According to PET-OMat-S (machine-learned potential), Pb6CdTe7 [I4/mmm] (remark: without LO-TO splitting) has a highest phonon wavenumber at q = 0 (without LO–TO splitting) of 124 1/cm.
According to rigid-ion Morse (force field), GeO8SnSr4 [Cmmm] (remark: without LO-TO splitting) has a highest phonon wavenumber at q = 0 (without LO–TO splitting) of 878 1/cm.
According to PET-OMat-S (machine-learned potential), CoNb2Ru4W [C2/m] (remark: without LO-TO splitting) has a highest phonon wavenumber at q = 0 (without LO–TO splitting) of 243 1/cm.
At the PET-MAD-S 1.6+D3(BJ) (machine-learned potential) level, AgCsSe [Cmcm] (remark: without LO-TO splitting) shows a highest phonon wavenumber at q = 0 (without LO–TO splitting) of 259 1/cm.
At the SevenNet-0 (machine-learned potential) level, C4Cr4Sc [I4/m] (remark: without LO-TO splitting) shows a highest phonon wavenumber at q = 0 (without LO–TO splitting) of 682 1/cm.
At the WC level, Al2CoCu [P4/mmm] (remark: without LO-TO splitting) shows a highest phonon wavenumber at q = 0 (without LO–TO splitting) of 360 1/cm.
At the PET-MAD-S 1.6 (machine-learned potential) level, Be8HfTa3 [Fmmm] (remark: without LO-TO splitting) shows a highest phonon wavenumber at q = 0 (without LO–TO splitting) of 707 1/cm.
At the GGA-PBEsol level, HfTiNi [Pnma] (remark: without LO-TO splitting) shows a highest phonon wavenumber at q = 0 (without LO–TO splitting) of 275 1/cm.
According to SevenNet-l3i5 (machine-learned potential), NiSc2Si4 [Ibam] (remark: without LO-TO splitting) has a highest phonon wavenumber at q = 0 (without LO–TO splitting) of 418 1/cm.
At the PET-OMAD-S (machine-learned potential) level, Ga3La5 [P63/mcm] (remark: without LO-TO splitting) shows a highest phonon wavenumber at q = 0 (without LO–TO splitting) of 137 1/cm.
At the PET-OMat-S (machine-learned potential) level, SrP6 [Fddd] (remark: doubtful: it relaxed to a cell whose proportions differ from the given one's by over 8%; without LO-TO splitting) shows a highest phonon wavenumber at q = 0 (without LO–TO splitting) of 403 1/cm.
According to PET-OMat-S+D3(BJ) (machine-learned potential), AlAs6Ga6Sb [R3m] (remark: without LO-TO splitting) has a highest phonon wavenumber at q = 0 (without LO–TO splitting) of 369 1/cm.
At the PET-OMat-S (machine-learned potential) level, Mo8Ti [I4/mmm] (remark: without LO-TO splitting) shows a highest phonon wavenumber at q = 0 (without LO–TO splitting) of 269 1/cm.
According to HSEsol, HfNi2Zn [P4/mmm] (remark: without LO-TO splitting) has a highest phonon wavenumber at q = 0 (without LO–TO splitting) of 219 1/cm.
At the PET-OMat-S (machine-learned potential) level, CrZr6 [R-3] (remark: without LO-TO splitting) shows a highest phonon wavenumber at q = 0 (without LO–TO splitting) of 180 1/cm.
According to MACE-MPA-0 (machine-learned potential), Ba3Bi2 [R-3c] (remark: without LO-TO splitting) has a highest phonon wavenumber at q = 0 (without LO–TO splitting) of 95 1/cm.
At the EAM (force field) level, Ti4MoPt3 [P4/mmm] (remark: doubtful: it relaxed to a cell whose proportions differ from the given one's by over 8%; without LO-TO splitting) shows a highest phonon wavenumber at q = 0 (without LO–TO splitting) of 241 1/cm.
At the PET-OMat-S (machine-learned potential) level, AsLiNa5Sb [R3m] (remark: without LO-TO splitting) shows a highest phonon wavenumber at q = 0 (without LO–TO splitting) of 490 1/cm.
At the GGA-PBEsol level, Ga5MgNi [P4/mmm] (remark: without LO-TO splitting) shows a highest phonon wavenumber at q = 0 (without LO–TO splitting) of 248 1/cm.
According to PET-OMat-S (machine-learned potential), Au5Zr3 [P4/mmm] (remark: without LO-TO splitting) has a highest phonon wavenumber at q = 0 (without LO–TO splitting) of 177 1/cm.
At the LDA level, MgIrRhAl [F-43m] (remark: without LO-TO splitting) shows a highest phonon wavenumber at q = 0 (without LO–TO splitting) of 362 1/cm.
At the SevenNet-0 (machine-learned potential) level, BaLa5O8 [I-4] (remark: without LO-TO splitting) shows a highest phonon wavenumber at q = 0 (without LO–TO splitting) of 407 1/cm.
According to HSE, AgBa5Zn4 [P4/mmm] (remark: without LO-TO splitting) has a highest phonon wavenumber at q = 0 (without LO–TO splitting) of 96 1/cm.
According to PET-MAD-S 1.6 (machine-learned potential), AuBi2FS3 [P21/m] (remark: without LO-TO splitting) has a highest phonon wavenumber at q = 0 (without LO–TO splitting) of 307 1/cm.
At the GGA-PBEsol level, Al3As3InSb [P3m1] (remark: without LO-TO splitting) shows a highest phonon wavenumber at q = 0 (without LO–TO splitting) of 367 1/cm.
At the SevenNet-l3i5+D3(BJ) (machine-learned potential) level, C6H3F3 [C2/c] (external pressure of 6 GPa) (remark: doubtful: it relaxed to a cell whose proportions differ from the given one's by over 8%; without LO-TO splitting) shows a highest phonon wavenumber at q = 0 (without LO–TO splitting) of 3316 1/cm.
According to GGA-PBEsol, Ga3InP3Sb [P3m1] (remark: without LO-TO splitting) has a highest phonon wavenumber at q = 0 (without LO–TO splitting) of 361 1/cm.
According to PET-OMat-S (machine-learned potential), GdIn4La3 [P4/mmm] (remark: without LO-TO splitting) has a highest phonon wavenumber at q = 0 (without LO–TO splitting) of 112 1/cm.
At the HSE level, AlCuPtTi [F-43m] (remark: without LO-TO splitting) shows a highest phonon wavenumber at q = 0 (without LO–TO splitting) of 289 1/cm.
According to SevenNet-0 (machine-learned potential), AlGaMn2 [P4/mmm] (remark: without LO-TO splitting) has a highest phonon wavenumber at q = 0 (without LO–TO splitting) of 301 1/cm.
At the GGA-PBEsol level, 5H-BaCrO3 (remark: not the ground state; without LO-TO splitting) shows a highest phonon wavenumber at q = 0 (without LO–TO splitting) of 663 1/cm.
According to PET-MAD-S 1.6 (machine-learned potential), Cu2ZnPbS4 [Ama2] (remark: without LO-TO splitting) has a highest phonon wavenumber at q = 0 (without LO–TO splitting) of 312 1/cm.